Compound  Space group  Theory  Density [g/cm³]  Mean distance to the nearest neighbour [Å]  Lattice constant a [Å]  Lattice constant c [Å]  Mean distance from the Na site to its 7 nearest neighbours [Å]
Na₂CeN₂  P-3m1, trigonal  r2SCAN  4.722  2.431  3.709  6.319  2.601